Computed values

Task: estimate the r²SCAN and PBEsol result for Gd4Al4O11 in Pm (remark: signs depend on the cell's orientation).
Answer: piezoelectric strain coefficient (d11) 0.3 pC/N, piezoelectric strain coefficient (d12) 0.4 pC/N, piezoelectric strain coefficient (d13) 0.7 pC/N, piezoelectric strain coefficient (d15) 3.7 pC/N, piezoelectric strain coefficient (d24) 1.9 pC/N and piezoelectric strain coefficient (d26) -2.5 pC/N

Q: What does HSE06 hybrid DFT give for F6 Ge1 Zn2 in P-31m?
A: The electronic permittivity is 2.70, the refractive index is 1.64, the birefringence is 0.002, the reflectance below the gap is 0.059 and the electronic polarisability is 9.95 Å³ per formula unit.

Task: estimate the HSE06 + SOC result for mobile electrons in lead selenide in P6_3mc.
Answer: highest power factor over relaxation time (300 K) 13 ×10¹⁰ W/(m K² s), highest power factor over relaxation time (600 K) 34 ×10¹⁰ W/(m K² s) and highest power factor over relaxation time (900 K) 60 ×10¹⁰ W/(m K² s)

Task: estimate the r²SCAN+U+rVV10 result for B2 Fe1 O6 Sn2 in C2/m.
Answer: vibrational free energy (50 K) 85 meV/atom, vibrational free energy (100 K) 83 meV/atom, vibrational free energy (200 K) 72 meV/atom, vibrational free energy (298 K) 55 meV/atom, vibrational free energy (600 K) -32 meV/atom and vibrational free energy (1000 K) -198 meV/atom